DFT results

Task: estimate the PBEsol result for RuNbO4 in Cmmm ((100)-plane biaxial strain: +2.4%, cell clamped out of plane).
Answer: magnetization M 0.05 μB per atom

Q: What does GFN1-xTB (tight binding) give for InGa2P2As in Imm2 (uniaxial strain ε = +1.2% along [100])?
A: The total energy per atom referenced to zero strain is 0.914 meV atom⁻¹ and the uniaxial stress (tension positive) is 1.010 GPa.

Q: What does PET-OMat-S+D3(BJ) (machine-learned potential) give for hexagonal lutetium sesquioxide?
A: The single-crystal elastic constant C44 is 94.17 GPa.

Q: What does PBEsol give for K3MoBr6 in Fm-3m (in the unit cell of K3MoCl6)?
A: The mean nearest-neighbour distance is 2.775 angstrom and the mean first-shell distance ⟨R⟩ for the Br site is 2.495 angstrom.

Task: estimate the PBE result for AlBNAs in R3m (-2.25% (0001) biaxial strain) (remark: without LO-TO splitting).
Answer: highest-frequency Γ mode without LO–TO splitting 848 cm^-1

Q: What does PBEsol give for Ir2NiCu in I4/mmm?
A: The average volume per atom is 12.5 A^3/atom.

Q: What does PBE+D3(BJ) give for TiSSe in P3m1 (in the unit cell of SnSSe)?
A: The mean nearest-neighbour distance is 2.532 angstrom and the Ti-site bond length averaged over the 6 nearest neighbours is 2.561 angstrom.

Q: What does PBEsol give for PtCoAl2 in P4/mmm?
A: The single-crystal elastic constant C12 is 176.2 GPa, the single-crystal elastic constant C13 is 165.7 GPa, the single-crystal elastic constant C33 is 266.1 GPa, the single-crystal elastic constant C44 is 115.7 GPa, the largest atomic spin magnetic moment is 0.742 μ_B and the Voigt-Reuss-Hill Poisson ratio ν_VRH is 0.334.

Q: What does rigid-ion Morse (force field) give for MgZn4O5 in I-4m2?
A: The bulk modulus K is 145 GPa.

Q: What does PBE give for TaTiCN in P3m1 (remark: doubtful)?
A: The mean Fermi velocity ⟨v_F⟩ is 3.675 10⁵ m/s.

Task: estimate the PBEsol result for Fe7Co4Ni3 in P4/mmm (-2.25% uniaxial strain along [001]).
Answer: magnetization M 1.97 μB per atom

Task: estimate the PBEsol+U result for Hf2TiSiO8 in I-4m2.
Answer: CBM effective mass 1.81 m_e